Calculated properties

SrZrO3 (space group Pnma); DFT-r2SCAN; lattice thermal conductivity along a at 600 K by the Boltzmann equation in r2SCAN 2.17 W/(m K); lattice thermal conductivity along b at 600 K by the Boltzmann equation in r2SCAN 2.23 W/(m K); lattice thermal conductivity along c at 600 K by the Boltzmann equation in r2SCAN 2.19 W/(m K); free path beyond which half of the heat is carried at 600 K by the Boltzmann equation in r2SCAN 7.8 nm; mean lattice thermal conductivity with one isotope of each element at 600 K by the Boltzmann equation in r2SCAN 2.21 W/(m K); share of the heat-carrying phonons' scattering that is by four-phonon collisions at 600 K by the Boltzmann equation in r2SCAN 19.0 %
scheelite-type hafnium germanate; DFT-r2SCAN; lattice thermal conductivity along a at 600 K by the Boltzmann equation in r2SCAN 6.83 W/(m K); lattice thermal conductivity along b at 600 K by the Boltzmann equation in r2SCAN 6.83 W/(m K); lattice thermal conductivity along c at 600 K by the Boltzmann equation in r2SCAN 5.06 W/(m K); free path beyond which half of the heat is carried at 600 K by the Boltzmann equation in r2SCAN 24.5 nm; mean lattice thermal conductivity with one isotope of each element at 600 K by the Boltzmann equation in r2SCAN 6.27 W/(m K); share of the heat-carrying phonons' scattering that is by four-phonon collisions at 600 K by the Boltzmann equation in r2SCAN 4.0 %